Compound; Symmetry; System; Theory; Remark; Result
tetragonal Ca3 Ga2 O6; I4/mmm; 9 GPa; PBEsol; -; static relative permittivity 31.3
rhombohedral F3 Li1; R3̄m; -; HSE06; -; calculated electronic band gap 4.71 eV
tetragonal Ca1 Cs1 H4 K1; I4mm; -; PET-OMAD-S+D3(BJ) (machine-learned potential); -; "arithmetic mean of the Voigt and Reuss shear moduli 13.22 GPa; modulus of elasticity (Hill average) 32.28 GPa; elastic modulus C11 45.41 GPa; elastic modulus C12 7.90 GPa; elastic modulus C13 6.82 GPa; elastic modulus C33 40.18 GPa"
orthorhombic calcium trisulfide; Aea2; -; SOGGA; -; mean atomic volume 21.0 Å³/atom
Ni3ZnAl2; P4/mmm; -; LDA; -; density of electronic states g(E) within roughly 0.2 eV on either side of the Fermi level 0.448 states/eV per atom
orthorhombic Ga1 N6 Sc4 Y1; Pmmm; -; vdW-DF3-opt2; -; mean atomic volume 11.6 Å³/atom
ZrSe2I2; C2/m; -1% biaxial strain in the (001) plane; evGW@r2SCAN; -; calculated minimum direct band gap 2.589 eV
hexagonal B1 C1 K1; P6₃/mmc; -; SevenNet-0 (machine-learned potential); doubtful: it relaxed to a cell whose proportions differ from the given one's by over 8%; "elastic modulus C44 10.39 GPa; ν (Hill average) 0.344; isotropic aggregate V_P 7.835 km s⁻¹; transverse sound velocity v_t of the polycrystalline aggregate 3.821 km s⁻¹; θ_D from elastic constants 545.2 K"